Simulation summary

| compound | symmetry | method | θD^el [K] |
|---|---|---|---|
| CsO3Cl | P21/m | PBEsol | 155.9 |
| ordered ZnS0.8Te0.2 | I-4m2, no. 119 | PBEsol | 314.6 |
| BaSrTiSeS3 | P21, no. 4 | MACE-MPA-0 (machine-learned potential) | 206.3 |
| Rb4IrO4 | C2/m, no. 12 | PBEsol | 201.9 |